Calculated properties

compound; symmetry; system; theory; computed bandgap [eV]
Cd6Zn2SSe7; P3m1; +3% biaxial strain in the (0001) plane; HISS; 2.1